First-principles data

At the LAK on r2SCAN geometries level, an O atom (bonded to 1 In and 2 Zn; 3.92 Å from the defect) at interstitial H (charge +1; as a hydroxyl; nearest metals In at 2.6 Å, In at 2.7 Å, In at 2.7 Å, Zn at 2.7 Å and Zn at 3.6 Å) in reduced-density amorphous InGaZnO4 (ρ = 5.24 g cm⁻³) (remark: such values missed their lab check; a learned potential made the glass) shows an oxygen-17 quadrupolar coupling C_Q of -4.34 MHz. At the HSE06 on r2SCAN geometries level, an O atom (bonded to 1 In, 1 Ga and 2 Zn; 3.00 Å from the defect) at an O vacancy (charge +2; the missing O was bonded to 1 In, 1 Ga and 2 Zn; nearest metals Zn at 2.4 Å, In at 2.5 Å, Zn at 2.7 Å, Zn at 2.9 Å and Ga at 3.0 Å) in amorphous InGaZnO_x (In/Ga/Zn molar ratio 1/1/2) (remark: such values missed their lab check; a learned potential made the glass; includes a lasting rearrangement of the glass) shows an oxygen-17 quadrupolar coupling C_Q of 2.91 MHz. According to RPA@PBEsol//r2SCAN+rVV10, the H2O/β-Si3N4(0001) adsorption system with site densities of 6.0 per nm² for NH2 and 6.0 per nm² for NH (molecular adsorbate, areal density 0.67 nm⁻²) (remark: not checked against measurements) has an adsorption energy (negative if bound) of -0.35 eV. According to r2SCAN+rVV10//rev-vdW-DF2, F loss from SiH2F2* to give SiH2F* and F* on the Si-terminated (10-11) facet of hexagonal-phase MoSi2 (remark: the same calculation in rev-vdW-DF2 missed its lab check) has a reaction barrier measured from the adsorbed reactant of 0.76 eV and a transition-state energy relative to the gas-phase reactant of 0.50 eV. According to r2SCAN with spin–orbit coupling, B2 Co2 Y1 [I4/mmm] (remark: not checked against measurements) has a square of the intraband plasma energy along the a axis of 15.3 eV² and a cc component of the squared intraband plasma frequency, (ħω_p,cc)² of 25.8 eV². At the PBE0-D3(BJ)//ωB97X-D3(BJ) level, the gas-phase dissociative electron attachment e⁻ + Re(O)Me → ReO⁻ + CH3 (remark: not checked against measurements) shows a thermodynamic threshold energy at 0 K of 1.81 eV. At the ωB97M-V/SMD//B3LYP-D4 level, the intermediate in the aqueous oxidation of the Si-Ge bond of Si(OSiH3)3-GeH3 (a cluster model of SiGe under its native oxide) by H2O2 (3 further explicit waters, etchant at 1 mol/L, multistep oxidation; at this point: adduct) shows a Si–Ge(leaving group) Wiberg bond index of 0.77, an intrinsic atomic orbital (IAO) charge on the Si center of 1.56 e and a leaving Ge atom charge (IAO) of 0.09 e. According to scalar-relativistic CCSD(T), a neutral Rb atom interacting with a second neutral Rb atom in vacuum (lowest electronic state found, relative to the separated-atom limit) (remark: not checked against measurements) has an energy relative to the separated atoms at R = 2.2 Å of 4.331 eV, an energy relative to the separated atoms at R = 2.4 Å of 2.314 eV, an energy relative to the separated atoms at R = 2.6 Å of 1.220 eV, an energy relative to the separated atoms at R = 2.8 Å of 0.600 eV, an energy relative to the separated atoms at R = 3 Å of 0.221 eV and an energy relative to the separated atoms at R = 3.25 Å of -0.079 eV. According to non-spin-polarized r2SCAN+rVV10//rev-vdW-DF2, the reaction Al(CH3CH(CH2)CH3)Cl2* → Al(CH3CH(CH2)CH3)Cl* + Cl* on Al3Sc(111) (remark: the same calculation in rev-vdW-DF2 missed its lab check; these minima needn't be the lowest) has a forward reaction barrier relative to the local minimum directly before the TS of 0.118 eV and a reverse barrier height measured from the first local minimum past the saddle point of 0.373 eV. According to r2SCAN + T-matrix and Boltzmann transport, a substitutional Pd impurity at the Si site in zinc-blende SiC (+2 charge state, 1 × 10²⁰ defects per cm³, excluding phonon scattering by free carriers) (remark: this method missed its lab check on dopants that give free carriers; the defect's scattering is probably a little low) has a mean phonon scattering rate at 2 THz due solely to defect-induced IFC changes of 0.12 ns⁻¹, a mean phonon scattering rate at 3 THz due solely to defect-induced IFC changes of 0.67 ns⁻¹, a mean phonon scattering rate at 4 THz due solely to defect-induced IFC changes of 2.4 ns⁻¹, a mean phonon scattering rate at 6 THz due solely to defect-induced IFC changes of 21 ns⁻¹, a mean phonon scattering rate at 8 THz due solely to defect-induced IFC changes of 140 ns⁻¹ and a mean phonon scattering rate at 12 THz due solely to defect-induced IFC changes of 64 ns⁻¹. According to r2SCAN ΔSCF on r2SCAN+rVV10 geometries, a C atom (bonded to H and 2 N; C-N 1.34 Å) of intact adsorbed 1,2,4-triazole on Ru(0001) with one hcp-bound O atom per four top-layer Ru atoms (2×2 periodicity) (surface concentration Γ = 0.99 nm⁻²) (remark: its lab check passed, but had no case like this) has a C 1s binding energy (referenced to the Fermi level, calibrated to one measured line) of 285.56 eV. According to rev-vdW-DF2, an ordered monolayer of the alcohol C10H5F17O (R-OH → RO* + H*, R = 1H,1H,2H,2H-perfluorodecyl, H* on a surface anion) on bare α-Al2O3(0001) slab (Γ = 2.04 molecules nm⁻², 2/cell) (remark: a surface atom has sunk, which raises the work function, and another form may be as low) has a number of gauche defects in the chains of 2 per cell, a mean number of adsorbate–substrate bonds of 2 per molecule, an average length of the bonds between the molecule's oxygen and surface aluminum of 1.75 Å and an average length of the bonds between the molecule's fluorine and surface aluminum of 1.94 Å. According to HSE06-D3(BJ)//r2SCAN+rVV10, the reaction SiH3CH3(g) → SiH2CH3* + H* (dissociative adsorption) at the two atoms of one dimer (bare Si and bare Si) on clean Si(001)-(2×1) surface (periodic surface cell, 2.36 nm²) (remark: r2SCAN+rVV10 missed its lab check on barriers) has an energy barrier measured from the adsorbed state of 0.38 eV, a TS energy vs. separated reactants of -0.35 eV, a reverse reaction barrier of 2.06 eV and an overall barrier height, largest energy difference between any state and a later, higher one of 0.38 eV. At the HSE06 ΔSCF on r2SCAN+rVV10 geometries level, a surface F atom (bonded to 2 La; 0.1 Å below the surface's top heavy atom; one of 3 alike) of fluorinated hexagonal La2O3(0001), with 15.0 F per nm² (remark: its lab check passed, but had no case like this; one of several forms of this termination; the surface is metastable, as it has a lower form; a little less sure, as it converged slowly) shows a F 1s ionization potential (IP, relative to vacuum, aligned to one experimental line) of 689.48 eV. According to r2SCAN+rVV10, the reaction La* + 3 F* + 2 CH4(g) → La vacancy + LaF(CH3)2(g) + 2 HF(g) at a top La atom (originally bonded to 9 F) on LaF3 surface with (0001) orientation (1.33 nm^2 surface supercell) (remark: this method missed its lab check on which materials etch) has an overall reaction energy per removed atom of 12.04 eV. At the scalar-relativistic MP2 level, the Ni + Ag system (two neutral atoms in free space) (lowest electronic state found, relative to the separated-atom limit) (remark: not checked against measurements) shows an energy relative to the separated atoms at R = 1.6 Å of 7.434 eV, an energy relative to the separated atoms at R = 1.8 Å of 1.601 eV, an energy relative to the separated atoms at R = 2 Å of -0.845 eV and an energy relative to the separated atoms at R = 2.2 Å of -1.724 eV. According to DFT (PBEsol), migration of the Nb_Hf–Va_Hf pair in monoclinic HfO2 (path: the lowest for long-range travel along one line, charge -3) (remark: not checked against measurements) has a migration energy barrier of 3.15 eV. According to DFT (r2SCAN), an extra Mo atom in OSG (SiCOH) with a CH3:Si ratio of 1:3 (charge +2 e, most stable site in each amorphous cell, cell-averaged) (remark: the glass is a bond-switching model) has a Bader partial charge of molybdenum of 1.48 e and a net magnetic moment (spin) of 4 Bohr magnetons. At the r2SCAN-D4//ωB97X-D3(BJ) level, gaseous BMeF2 (name: difluoro(methyl)borane) (remark: a structure keeps a stray imaginary mode) shows an adiabatic ionization potential of 11.46 eV. According to vdW-DF2, benzotriazole adsorbed on bare cubic TaN(100), distorted (molecular adsorbate, areal density 0.65 nm⁻²) (remark: the same calculation in r2SCAN+rVV10 missed its lab check; the thin slab distorts; the surface is metastable, as it has a lower form) has an adsorption energy (negative if bound) of -1.93 eV. At the PBEsol on r2SCAN+rVV10 geometries level, anatase TiO2 with 2 Al for Ti and 1 O vacancy in 24 formula units (lowest arrangement found, stress-free, space group P2/m, the ideal anatase cell's axes a ≤ b) (remark: this method missed its lab check) shows an a-axis high-frequency permittivity ε_∞ of 6.38, a b-axis optical permittivity of 6.20 and a c-axis electronic dielectric constant of 5.88. According to r2SCAN+rVV10, the reaction Al(CH3)3(g) → Al(CH3)2* + CH3* (dissociative adsorption; Al(CH3)2 goes to the As atom and CH3 to the Al atom) at two bonded surface atoms (bare Al and bare As) on clean AlAs(110) surface (periodic surface cell, 1.36 nm²) has a change in activation energy on including ZPE, with the adsorbed state as the initial state of -0.03 eV, a ΔE_ZPE of the TS with respect to the separated reactants of 0.05 eV, a change in the pre-reaction adsorption energy on including ZPE of 0.08 eV and a ZPE(product) − ZPE(separated reactants) of 0.05 eV. At the hybrid DFT (HSE06) level, a substitutional P impurity at the Si site paired with the H interstitial in quartz (SiO2) [P3_221] (ground-state configuration in each charge state) (remark: not checked against measurements) shows a lowest principal elastic dipole moment at charge 0 (positive sign: defect expands the lattice) of -5.9 eV, an intermediate principal elastic dipole component, charge 0 (sign convention: positive = expansive) of 2.9 eV and a largest principal value of the elastic dipole tensor in charge state 0 (positive for lattice expansion) of 4.8 eV. According to PBEsol + Landauer transport, the Σ39 (752)[-111] symmetric tilt grain boundary in fcc Cu (remark: the same calculation in r2SCAN missed its lab check) has a specific resistance (resistance × area) of 0.145 fΩ m², an electron reflection coefficient R (mean) of 14.3 % and a Landauer–Büttiker conductance per unit area of 0.9875 ×10¹⁵ S/m².